Compound, Case, Functional, Remark, Result
amorphous SiO2 with 4.1 OH per nm², "reaction O-H* + Ta(NMe2)5 → O-Ta(NMe2)4* + HNMe2 (Ta(NMe2)5 = pentakis(dimethylamido)tantalum) at a full inhibitor layer of bis(dimethylamino)dimethylsilane (bound by SiMe2(NMe2)2 + H* → SiC4H12N* + C2H7N; 2.1 per nm²), 1.45 nm² cell", r2SCAN+rVV10, not checked against measurements; an unconfirmed saddle; one patch of a glass that a learned potential made; the slab has a lower form, "transition-state energy (relative to the separated reactants) 0.29 eV; activation barrier (from the adsorbed state) 1.10 eV; shift of the transition-state energy by the inhibitor (inhibited less uninhibited surface, each at its best site) 1.51 eV"
pristine Ru(0001), "reaction RuO4 → RuO4* (between the inhibitors) at a full inhibitor layer of hexafluoroacetylacetone (enol) (bound by Hhfac → C5HO2F6* + ½ H2; 2.5 per nm²), 1.57 nm² surface unit cell", optB88-vdW//r2SCAN+rVV10, not checked against measurements; the top may be a constrained point on the way into the layer, transition-state energy (relative to the separated reactants) 0.15 eV; activation barrier (from the adsorbed state) 0.54 eV